Simulation summary

| formula | system | method | remark | ⁶⁹Ga quadrupole coupling constant [MHz] |
|---|---|---|---|---|
| wurtzite GaN | vacancy-Be pair (VGa–BeGa), charge -1, spin 3/2, about C1 symmetry, nucleus: Ga with 4 N at 1.93 to 1.95 Å, 3.93 Å from the atom with the most spin | PBEsol on HSE06 geometries | the sign means little, as η is near 1 | -8.77 |